Formula	Symmetry	System	Method	net magnetization [μ_B/atom]
BaCuCrAs2	I-4m2	spins 120° spiral	DFT (PBEsol)	0.00
Ti3Cu4	I4/mmm, #139	-	LDA (VWN)	0.01
MnTl12	Im-3, #204	-	r2SCAN meta-GGA	0.33
ZrRuCoGe	P-43m, #215	-	r2SCAN meta-GGA	0.25